Formula & Symmetry & Case & Theory & Remark & Result \\
\hline
IrAlCu2 & P4mm & - & revTPSS & - & average volume per atom 12 Å3/atom \\
Ta$_6$C$_5$ (tantalum carbide) & C2/m & ε$_{biax}$ = +1% in the (001) plane & SevenNet-l3i5 (machine-learned potential) & without LO-TO splitting & highest optical phonon frequency at Γ 678 cm^-1 \\
Ta-Ir-Co-Al compound TaIrCoAl & R3m & ε$_{biax}$ = -3% in the (110) plane & r2SCAN+rVV10 & - & average volume per atom 14 Å3/atom \\
Sc-Pd-Au-Ag compound Sc$_4$PdAu$_3$Ag$_4$ & Imm2 & - & HSEsol & - & average volume per atom 18 Å3/atom \\
Mg3Sc4Al & P4/mmm & - & MACE-MPA-0 (machine-learned potential) & - & Hill-averaged shear modulus G$_H$ 32.29 GPa; Young's modulus (Voigt–Reuss–Hill average) 81.39 GPa; c$_{11}$ 78.36 GPa; c$_{12}$ 47.09 GPa; c$_{13}$ 48.50 GPa; c$_{33}$ 66.31 GPa \\
Cu$_3$TaS$_3$Te & R3m & - & r²SCAN & without LO-TO splitting & highest optical phonon frequency at Γ 417 cm^-1 \\
ordered Sn$_{0.6}$Si$_{0.4}$ & I4$_1$/amd & - & GGA-PBEsol & - & density of states within about 0.2 eV of the Fermi energy 0.106 states/eV per atom; Hill-averaged shear modulus G$_H$ 28.04 GPa; Young's modulus (Voigt–Reuss–Hill average) 71.98 GPa; c$_{11}$ 89.58 GPa; c$_{12}$ 37.03 GPa; c$_{13}$ 40.10 GPa \\
AgCuF6 & P312 & - & HSE & - & softest optical mode frequency at q = 0 (negative if unstable) 144.2 cm^-1 \\
Ba-Na-Mg-In compound BaNaMg$_2$In$_2$ & P-3m1 & fixed BaCaMg$_2$In$_2$ cell & GGA-PBEsol & - & density of states within about 0.2 eV of the Fermi energy 0.675 states/eV per atom; isotropically averaged Drude plasma energy 3.658 eV; intraband plasma energy for polarisation parallel to the basal plane 3.981 eV; Drude plasma energy ħω_p along the c axis 2.907 eV; direction-averaged ρλ 18.71 10⁻¹⁶ Ω m²; in-plane ρ$_0$ × λ (⊥ c) 15.82 10⁻¹⁶ Ω m² \\
Mg$_2$LaTaO$_6$ (magnesium lanthanum tantalum oxide) & R-3 & - & SevenNet-l3i5+D3(BJ) (machine-learned potential) & - & c$_{44}$ 65.23 GPa; Voigt-Reuss-Hill Poisson ratio ν$_{VRH}$ 0.292; longitudinal sound velocity v$_l$ (polycrystalline) 6.330 km s⁻¹; polycrystalline shear wave velocity 3.429 km s⁻¹; Debye temperature derived from elastic moduli 485.9 K \\
Sr-Ag-Bi compound SrAgBi & P6$_3$mc & - & r²SCAN & without LO-TO splitting & highest optical phonon frequency at Γ 136 cm^-1 \\
Ti2SiAsTe2 & P-4m2 & - & r2SCAN+D3(BJ) & - & softest optical mode frequency at q = 0 (negative if unstable) 71.31 cm^-1 \\